Computed values

single Mo adatom on the Ru(0001) surface whose outermost layer is one-quarter In | transition-state theory on r2SCAN+rVV10 with PBEsol's prefactor (remark: not checked against measurements; the slab's magnetism may be an artefact; the added element's arrangement is assumed) | hopping rate per path in the easiest direction at 25 °C: 5.1e-21 s⁻¹ | hopping rate per path in the easiest direction at 100 °C: 2e-14 s⁻¹ | hopping rate per path in the easiest direction at 250 °C: 6.9e-07 s⁻¹ | hopping rate per path in the easiest direction at 400 °C: 0.010 s⁻¹
individual Cu ad-atom on Cu(111) whose topmost layer has one in four atoms replaced by Cr | transition-state theory on r2SCAN+rVV10 with PBEsol's prefactor (remark: not checked against measurements; the added element's arrangement is assumed) | hopping rate per path in the easiest direction at 25 °C: 86000 s⁻¹ | hopping rate per path in the easiest direction at 100 °C: 2.7e+06 s⁻¹ | hopping rate per path in the easiest direction at 250 °C: 1.3e+08 s⁻¹ | hopping rate per path in the easiest direction at 400 °C: 1.2e+09 s⁻¹